First-principles data

KNaUBr6 (P-31c, #163); r²SCAN+U; Nv at 300 K 1.3e+21 per cm³; ΔE to next VB (same spin) 0.00 eV; separation of the valence-band edges of the two spin channels 0.84 eV